Calculated properties

[LAK] ZrCuKS₃ in Cmcm (remark: doubtful: it includes the strain energy of another functional's geometry): ΔHf = -1.5 eV per atom
[PET-OMat-S (machine-learned potential)] Ge₃C in P6₃mc (remark: without LO-TO splitting): highest optical phonon frequency at Γ = 574 cm-1